DFT results

r2SCAN meta-GGA run on V2ZnN in R-3m, (11-20) surface, 4.3 Å film finished: electron work function = 3.9 eV